Simulation summary

Q: What does r²SCAN+U give for Ca1 O8 P2 V2 in C2/c?
A: The maximum magnetic moment on an individual atom is 2.25 Bohr magnetons, the magnetization is 0.00 T and the FM stabilisation energy against the most favourable competing order is -29 meV per magnetic atom.